| formula | symmetry | functional | calculated minimum direct band gap [eV] |
|---|---|---|---|
| tetragonal ordered BaHf0.5Ti0.5O3 | P4mm, tetragonal | HSE06 hybrid DFT | 4.11 |